TbNbO4 in C2/m
functional: DFT (r2SCAN)
crystal density: 6.56 g/cm³
formation energy with respect to competing phases: 252 meV/atom

PtGa in P63/mmc
functional: DFT (r2SCAN)
crystal density: 13.04 g/cm³
formation energy with respect to competing phases: -72 meV/atom
cohesive energy (E_coh): 4.97 eV atom⁻¹
density of states at the Fermi energy: 0.23 per eV per atom

AgLaS in P4/nmm
functional: DFT (r2SCAN)
crystal density: 6.33 g/cm³
formation energy with respect to competing phases: 194 meV/atom
cohesive energy (E_coh): 4.68 eV atom⁻¹
density of states at the Fermi energy: 0.33 per eV per atom

LiY2TeBr5 in Pm
functional: rev-vdW-DF2
crystal density: 4.66 g/cm³

LaMoO3 in Pnma
functional: r2SCAN+U
crystal density: 6.98 g/cm³
formation energy with respect to competing phases: -73 meV/atom

Ca2CrRuO6 in P21/c
functional: DFT (r2SCAN)
crystal density: 4.98 g/cm³
formation energy with respect to competing phases: -37 meV/atom
cohesive energy (E_coh): 5.53 eV atom⁻¹

LuCrOSe2 in C2/m
functional: DFT (r2SCAN)
crystal density: 7.75 g/cm³
formation energy with respect to competing phases: 77 meV/atom
cohesive energy (E_coh): 5.16 eV atom⁻¹
density of states at the Fermi energy: 0.02 per eV per atom

Li4CrSbO6 in C2
functional: DFT (r2SCAN)
crystal density: 4.50 g/cm³
formation energy with respect to competing phases: -13 meV/atom
cohesive energy (E_coh): 4.62 eV atom⁻¹

BiCoO3 in Pcca
functional: DFT (r2SCAN)
crystal density: 7.60 g/cm³
cohesive energy (E_coh): 4.30 eV atom⁻¹

Sr11Os4O24 in I41/a
functional: r2SCAN+rVV10
crystal density: 6.48 g/cm³
formation energy with respect to competing phases: -30 meV/atom
cohesive energy (E_coh): 5.64 eV atom⁻¹

U3CS in Cmcm
functional: DFT (r2SCAN)
crystal density: 13.73 g/cm³
formation energy with respect to competing phases: 140 meV/atom
cohesive energy (E_coh): 6.06 eV atom⁻¹
density of states at the Fermi energy: 1.38 per eV per atom

CsNaCu6S4 in R3m
functional: DFT (r2SCAN)
crystal density: 3.51 g/cm³
formation energy with respect to competing phases: 54 meV/atom
cohesive energy (E_coh): 3.61 eV atom⁻¹